1. Ba2SnPbO6, (100)-oriented film, thickness ≈ 9 Å, Se substituted for the outermost O: GGA-PBEsol mean distance to the nearest neighbour 2.253 Å, height between the outermost atoms 10.06 Å, distance from a replaced site to the nearest atom of the rest of the film 2.477 Å
2. TiMoN (space group I4_1md), (110) slab, thickness t = 7.4 Å: GGA-PBEsol mean distance to the nearest neighbour 1.973 Å, distance between the film's outermost nuclei 5.976 Å, shortest distance between two atoms 1.848 Å
3. MnP-type NiSi (space group Pnma), (001) slab, thickness t = 5.6 Å: GGA-PBE mean distance to the nearest neighbour 2.254 Å, distance between the film's outermost nuclei 4.163 Å, shortest distance between two atoms 2.235 Å
4. Cu3Au-type ZrIr3, (111) slab, thickness t = 11.5 Å: GGA-PBE mean distance to the nearest neighbour 2.764 Å, distance between the film's outermost nuclei 9.168 Å, shortest distance between two atoms 2.748 Å
5. ordered In0.6Ga0.4P0.2As0.8 (space group Imm2), (100) slab, thickness t = 4.2 Å: GGA-PBE mean distance to the nearest neighbour 2.501 Å, distance between the film's outermost nuclei 3.087 Å, shortest distance between two atoms 2.311 Å
6. NbSe2 (space group P6_3/mmc), two-dimensional (2D) nanosheet, number of layers: 3: PBE+D3(BJ) mean distance to the nearest neighbour 2.594 Å, height between the outermost atoms 15.63 Å, mean spacing of the layers 6.124 Å
7. omega-phase Ti, (0001) slab, thickness t = 7.5 Å: GGA-PBE mean distance to the nearest neighbour 2.706 Å, distance between the film's outermost nuclei 5.339 Å, shortest distance between two atoms 2.640 Å
8. Heusler Co2MnGa (space group Fm-3m), (110) surface, 8.0 Å film: GGA-PBEsol mean distance to the nearest neighbour 2.392 Å, distance between the film's outermost nuclei 6.267 Å, shortest distance between two atoms 2.338 Å
9. half-Heusler HfPtGe (space group F-43m), (110) surface, 10.8 Å film: GGA-PBEsol mean distance to the nearest neighbour 2.585 Å, distance between the film's outermost nuclei 8.670 Å, shortest distance between two atoms 2.518 Å
10. Ta2CSe (space group Imm2), (010) slab, thickness t = 8.1 Å: GGA-PBEsol mean distance to the nearest neighbour 2.277 Å, distance between the film's outermost nuclei 6.806 Å, shortest distance between two atoms 2.083 Å
11. KSnAs (space group P63mc), (10-10) surface, 3.6 Å film: r²SCAN mean distance to the nearest neighbour 2.796 Å, distance between the film's outermost nuclei 4.091 Å, shortest distance between two atoms 2.605 Å
12. BaLa2HfO6, (001)-oriented film, film thickness ~9 Å, plane indexed on the ordered lattice, Sc replacing the outermost La atoms: GGA-PBEsol mean distance to the nearest neighbour 2.113 Å, height between the outermost atoms 7.624 Å, distance from a replaced site to the nearest atom of the rest of the film 1.949 Å
13. TiTaAlC (space group P-3m1), (10-10) slab, thickness t = 10.7 Å: GGA-PBE mean distance to the nearest neighbour 2.287 Å, distance between the film's outermost nuclei 9.354 Å, shortest distance between two atoms 2.040 Å
14. alpha-PbF2, (001) slab, thickness t = 7.8 Å: GGA-PBE mean distance to the nearest neighbour 2.378 Å, distance between the film's outermost nuclei 6.006 Å, shortest distance between two atoms 2.273 Å
15. BiSbSTe2 (space group R3m), two-dimensional (2D) nanosheet, number of layers: 3: PBE+D3(BJ) mean distance to the nearest neighbour 2.925 Å, height between the outermost atoms 26.61 Å, mean spacing of the layers 9.701 Å
16. ZnGeN2 (space group P21/c), (010) surface, 15.9 Å film: GGA-PBEsol mean distance to the nearest neighbour 1.873 Å, distance between the film's outermost nuclei 14.46 Å, shortest distance between two atoms 1.743 Å
17. CuO, (101)-oriented film, thickness ≈ 8 Å, S substituted for the outermost O: GGA-PBEsol mean distance to the nearest neighbour 1.942 Å, height between the outermost atoms 7.499 Å, distance from a replaced site to the nearest atom of the rest of the film 2.115 Å
18. Li3Ga2 (space group R-3m), (0001) slab, thickness t = 9.2 Å: GGA-PBEsol (remark: doubtful) mean distance to the nearest neighbour 2.569 Å, shortest distance between two atoms 2.469 Å
19. RbAgHfTe3 (space group P21/m), (010) surface, 4.2 Å film: GGA-PBEsol mean distance to the nearest neighbour 2.858 Å, distance between the film's outermost nuclei 3.546 Å, shortest distance between two atoms 2.681 Å
20. SrCa2F6, (110) film, about 10 Å thick ({111} on the underlying cubic axes), with Cl for the outermost F: GGA-PBE mean distance to the nearest neighbour 2.488 Å, height between the outermost atoms 9.648 Å, distance from a replaced site to the nearest atom of the rest of the film 2.720 Å
21. GaAl5 (space group C2/m), (100) surface, 18.1 Å film: GGA-PBEsol mean distance to the nearest neighbour 2.798 Å, distance between the film's outermost nuclei 16.18 Å, shortest distance between two atoms 2.786 Å
22. CrTaO4 (space group Cmmm), (100) slab, thickness t = 6.5 Å: GGA-PBE mean distance to the nearest neighbour 1.893 Å, distance between the film's outermost nuclei 5.984 Å, shortest distance between two atoms 1.818 Å
23. NiCu, (100) film, about 8 Å thick ({111} on the underlying cubic axes), with Ag for the outermost Cu: GGA-PBEsol mean distance to the nearest neighbour 2.424 Å, height between the outermost atoms 7.488 Å, distance from a replaced site to the nearest atom of the rest of the film 2.661 Å
24. GdY2N3 (space group P-3m1), (11-20) slab, thickness t = 3.4 Å: GGA-PBEsol mean distance to the nearest neighbour 2.151 Å, distance between the film's outermost nuclei 1.582 Å, shortest distance between two atoms 2.149 Å